{"compound": "Ca3Pt2Au", "space_group": "Cmmm", "system": "(100) surface, 9.8 Å film", "method": "v2-sregTM", "electronic DOS in a window of about ±0.2 eV centered on the Fermi energy [states/eV per atom]": 0.314}
{"compound": "ZrCuGa", "space_group": "Pnma", "system": "(010) surface, 8.3 Å film", "method": "PBEsol", "electronic DOS in a window of about ±0.2 eV centered on the Fermi energy [states/eV per atom]": 0.889}